When the Pd_Y + Y_Pd antisite pair in rhombohedral Y3Pd4 (R-3) (charge: 0) is calculated with r2SCAN meta-GGA, the antisite pair formation energy (nearby sites) is 1.85 eV.
We ran r2SCAN meta-GGA on the Si_Ti + Ti_Si antisite pair in hexagonal Ti5Si3 (P6_3/mcm) (charge: 0) and found that its antisite pair formation energy (nearby sites) is 4.47 eV.